Computed values

[r²SCAN + one-dimensional multiphonon theory with HSE06 coupling] Ga1 In1 O4 Zn1 in P2/m, In vacancy (V_{In}), with its cations ordered, on the In site with 6 O neighbours at a mean 2.19 Å, net spin 1 μB at charge -2 and 0 μB at charge -3 (remark: such values missed their lab check badly, and real capture can be far faster): direct MPE electron capture cross section at 300 K (initial charge -2) = 6.1e-21 cm²